Simulation summary

Calculations on AlB4N5 (R3m) with r2SCAN+rVV10 yield a directionally averaged hole effective mass (harmonic mean) of 0.929 m0.